Calculated properties

PbGeSi4N8 (R3m) by GFN1-xTB (tight binding) -> average electron effective mass 0.52 mₑ
Ga4Al2P5As (Pmm2), -1.5% uniaxial strain along [010], other dimensions held by DFT-PBEsol -> average electron effective mass 0.36 mₑ
CsCaIBr2 (P4/mmm) by r2SCAN+D3(BJ) -> average electron effective mass 0.66 mₑ
TaSbO5 (P2/m) by DFT (r2SCAN) -> average electron effective mass 0.43 mₑ
InGa5P6 (P3m1) by DFT-PBEsol -> average electron effective mass 0.16 mₑ
TiZrHfO6 (Imm2) by DFT (r2SCAN) (remark: doubtful) -> average electron effective mass 1.89 mₑ
InAl3O6 (Cm) by DFT-PBE -> average electron effective mass 0.34 mₑ
SnSiS4 (I-4) by DFT-PBEsol -> average electron effective mass 0.41 mₑ